Formula & Space group & Method & Mean interband ε2 from 800 to 2500 nm \\
\hline
Y-Ni-Ga compound YNi$_{2}$Ga$_{5}$ & Immm & r²SCAN & 28 \\
titanium palladium germanide Ti$_{2}$Pd$_{9}$Ge & P4/mmm & r²SCAN & 46 \\